First-principles data

Within r2SCAN+rVV10, SnO2(101) [P4_2/mnm] grown on CuAlO2(11-20) [P6_3/mmc] is found to have a separation work of 2.09 J/m^2, a shortest interatomic distance across the interface of 1.83 Å and an interface dipole Δ of 1.22 eV.